Computed values

ωB97M-V//r²SCAN+rVV10 run on α-cristobalite SiO2(101) with 4.9 Cl per nm², reaction Ru(tmm)(CO)3 → Ru(tmm)(CO)2* + CO (Ru(tmm)(CO)3 = tricarbonyl(trimethylenemethane)ruthenium), 1.63 nm² cell (remark: not checked against measurements) finished: reaction energy from the separated reactants to the adsorbed products = 0.84 eV, energy of the separated products relative to the separated reactants = 1.01 eV, energy of desorption of the volatile product = 0.18 eV